Compound & Space group & Method & Plasma frequency [eV] & Rms Fermi velocity [×10⁵ m/s] & Resistivity times mean free path [×10⁻¹⁶ Ω m²] & Lowest plasma frequency [eV] & Highest plasma frequency [eV] & Resistivity times mean free path along best axis [×10⁻¹⁶ Ω m²] \\
\hline
orthorhombic Fe$_5$TaTi$_6$ & Immm & DFT-r2SCAN & 3.55 & 2.95 & 12.8 & 3.26 & 3.74 & 11.8 \\